Calculated properties

BaCo2(AsO4)2 (space group R-3) was studied in r²SCAN+U, where its formation enthalpy equals -1.9 eV per atom.

Within an optimally tuned hybrid (PBE-based), PbPtF6 (space group R-3m) is found to have a tuned short-range Fock exchange fraction α of 38.0 % and a spread of the Wannier function used for tuning of 3.03 Å².